Cu6Ge (R-3m) by r2SCAN → shortest Cu–Cu bond length 2.42 Å, Cu–Ge nearest-neighbor distance 2.50 Å
NaBa2AcSe4 (P2/m) by r2SCAN+rVV10 → Ac–Se nearest-neighbor distance 3.09 Å, Na–Se nearest-neighbor distance 3.12 Å, Ba–Se nearest-neighbor distance 3.25 Å
tetragonal PuAu2Si2 (I4/mmm) by r2SCAN → shortest Si–Si bond length 2.31 Å, Au–Si nearest-neighbor distance 2.56 Å, Pu–Si nearest-neighbor distance 3.24 Å
tetragonal Sc5CuZn4 (P4/mmm) by r2SCAN → Sc–Cu nearest-neighbor distance 2.82 Å, Sc–Zn nearest-neighbor distance 2.87 Å
CrB-type ThPt by r2SCAN → Th–Pt nearest-neighbor distance 3.00 Å
NaCdBi (P63mc) by r2SCAN+rVV10 → Cd–Bi nearest-neighbor distance 2.97 Å, Na–Cd nearest-neighbor distance 3.19 Å
cubic LiScC (F-43m) by r2SCAN → Li–C nearest-neighbor distance 2.30 Å, Sc–C nearest-neighbor distance 2.30 Å
Na3Ni2GaO6 (C2/m) by r2SCAN+U → Ni–O nearest-neighbor distance 1.91 Å, Ga–O nearest-neighbor distance 1.96 Å, Na–O nearest-neighbor distance 2.29 Å
FeCo3Si4 (R3) by r2SCAN → Fe–Si nearest-neighbor distance 2.27 Å, Co–Si nearest-neighbor distance 2.28 Å
monoclinic KI2Br6 (C2/c) by r2SCAN+rVV10 → shortest Br–Br bond length 2.58 Å, I–Br nearest-neighbor distance 2.64 Å, K–Br nearest-neighbor distance 3.39 Å
V2CrMn5B2 (P4/mbm) by r2SCAN → Mn–B nearest-neighbor distance 2.11 Å, V–B nearest-neighbor distance 2.43 Å, Cr–Mn nearest-neighbor distance 2.45 Å
orthorhombic Ni5In3 (Cmmm) by r2SCAN → Ni–In nearest-neighbor distance 2.56 Å, shortest Ni–Ni bond length 2.65 Å
tetragonal Sc2CoPt (P4/mmm) by r2SCAN → Sc–Co nearest-neighbor distance 2.80 Å, Sc–Pt nearest-neighbor distance 2.80 Å
tetragonal Ti8IrPd3 (P4/mmm) by r2SCAN → Ti–Ir nearest-neighbor distance 2.69 Å, Ti–Pd nearest-neighbor distance 2.73 Å
monoclinic Ba3In2As4 (C2/m) by r2SCAN+rVV10 → In–As nearest-neighbor distance 2.58 Å, Ba–As nearest-neighbor distance 3.21 Å
monoclinic La3Fe2Ga3 (C2/m) by r2SCAN → shortest Fe–Fe bond length 2.45 Å, Fe–Ga nearest-neighbor distance 2.49 Å, La–Fe nearest-neighbor distance 2.75 Å, La–Ga nearest-neighbor distance 3.19 Å